formula; symmetry; functional; result
AgNi2GaF8; Cmmm; r2SCAN+U shifted to the HSE06 gap; "zero-frequency electronic refractive index 1.56; high-frequency relative permittivity 2.43; refractive index n (λ = 589 nm) 1.57; birefringence in the long-wavelength limit 0.030; birefringence (λ = 589 nm) 0.035; Abbe no. 44"
KNaMnO2; Cccm; r2SCAN+U shifted to the HSE06 gap; "zero-frequency electronic refractive index 1.77; high-frequency relative permittivity 3.15; refractive index n (λ = 589 nm) 1.83; birefringence in the long-wavelength limit 0.020; birefringence (λ = 589 nm) 0.030; lowest photon energy with direct absorption coefficient α_dir ≥ 1 μm⁻¹ 2.77 eV"
RaGaAtO6; P312; r2SCAN shifted to the HSE06 gap; "zero-frequency electronic refractive index 1.94; high-frequency relative permittivity 3.75; refractive index n (λ = 589 nm) 2.02; birefringence in the long-wavelength limit 0.060; birefringence (λ = 589 nm) 0.082; lowest photon energy with direct absorption coefficient α_dir ≥ 1 μm⁻¹ 3.12 eV"
C15H13BrN2O; P2_1; r2SCAN+rVV10 shifted to the HSE06 gap; "zero-frequency electronic refractive index 1.80; high-frequency relative permittivity 3.23; refractive index n (λ = 589 nm) 1.85; birefringence in the long-wavelength limit 0.192; birefringence (λ = 589 nm) 0.226; Abbe no. 19"
C10H10FN2O2V; C2/c; r2SCAN+rVV10 shifted to the HSE06 gap; "zero-frequency electronic refractive index 1.79; high-frequency relative permittivity 3.21; refractive index n (λ = 589 nm) 1.83; birefringence in the long-wavelength limit 0.132; birefringence (λ = 589 nm) 0.145; Abbe no. 28"
Rb3CaF6; P-1; r2SCAN shifted to the HSE06 gap; "zero-frequency electronic refractive index 1.51; high-frequency relative permittivity 2.29; refractive index n (λ = 589 nm) 1.62; birefringence in the long-wavelength limit 0.311; birefringence (λ = 589 nm) 0.565; lowest photon energy with direct absorption coefficient α_dir ≥ 1 μm⁻¹ 2.62 eV"
RbBeGaBr4; P2_1/m; r2SCAN+rVV10 shifted to the HSE06 gap; "zero-frequency electronic refractive index 1.92; high-frequency relative permittivity 3.70; refractive index n (λ = 589 nm) 1.98; birefringence in the long-wavelength limit 0.064; birefringence (λ = 589 nm) 0.077; Abbe no. 22"
Gd2V2O7; Fd-3m; r2SCAN+U shifted to the HSE06 gap; "zero-frequency electronic refractive index 2.33; high-frequency relative permittivity 5.43; refractive index n (λ = 589 nm) 2.48; lowest photon energy with direct absorption coefficient α_dir ≥ 1 μm⁻¹ 2.64 eV; calculated absorption onset relative to the band gap 0.68 eV; lowest photon energy with direct absorption coefficient α_dir ≥ 10 μm⁻¹ 2.71 eV"
PtC2N2H8Cl2; P-1; r2SCAN+rVV10 shifted to the HSE06 gap; "zero-frequency electronic refractive index 1.85; high-frequency relative permittivity 3.44; refractive index n (λ = 589 nm) 1.89; birefringence in the long-wavelength limit 0.049; birefringence (λ = 589 nm) 0.051; Abbe no. 32"
LaY7O12; I2_12_12_1; r2SCAN shifted to the HSE06 gap; "zero-frequency electronic refractive index 1.90; high-frequency relative permittivity 3.60; refractive index n (λ = 589 nm) 1.93; birefringence in the long-wavelength limit 0.005; birefringence (λ = 589 nm) 0.005; Abbe no. 43"
BaSrBiInO6; P42/nnm; r2SCAN shifted to the HSE06 gap; "zero-frequency electronic refractive index 2.16; high-frequency relative permittivity 4.69; refractive index n (λ = 589 nm) 2.40; birefringence in the long-wavelength limit 0.001; birefringence (λ = 589 nm) 0.006; lowest photon energy with direct absorption coefficient α_dir ≥ 1 μm⁻¹ 2.21 eV"
MnZrTe3; P2_1/m; r2SCAN+rVV10 shifted to the HSE06 gap; "zero-frequency electronic refractive index 4.18; high-frequency relative permittivity 17.5; refractive index n (λ = 589 nm) 4.24; birefringence in the long-wavelength limit 0.369; birefringence (λ = 589 nm) 0.603; lowest photon energy with direct absorption coefficient α_dir ≥ 1 μm⁻¹ 0.54 eV"
CsLiTl2Br8; R32; r2SCAN+rVV10 shifted to the HSE06 gap; "zero-frequency electronic refractive index 2.00; high-frequency relative permittivity 3.99; refractive index n (λ = 589 nm) 2.13; birefringence in the long-wavelength limit 0.076; birefringence (λ = 589 nm) 0.116; Abbe no. 7.5"
AgCu2AsS4; I-42m; r2SCAN shifted to the HSE06 gap; "zero-frequency electronic refractive index 3.12; high-frequency relative permittivity 9.73; refractive index n (λ = 589 nm) 3.91; birefringence in the long-wavelength limit 0.140; birefringence (λ = 589 nm) 0.346; lowest photon energy with direct absorption coefficient α_dir ≥ 1 μm⁻¹ 1.26 eV"
K2AuAt; P2_1/m; r2SCAN+rVV10 shifted to the HSE06 gap; "zero-frequency electronic refractive index 2.34; high-frequency relative permittivity 5.45; refractive index n (λ = 589 nm) 2.75; birefringence in the long-wavelength limit 0.505; birefringence (λ = 589 nm) 1.243; lowest photon energy with direct absorption coefficient α_dir ≥ 1 μm⁻¹ 1.61 eV"
RbAgC2; P4/mmm; r2SCAN shifted to the HSE06 gap; "zero-frequency electronic refractive index 1.81; high-frequency relative permittivity 3.28; refractive index n (λ = 589 nm) 1.88; birefringence in the long-wavelength limit 0.401; birefringence (λ = 589 nm) 0.478; Abbe no. 14"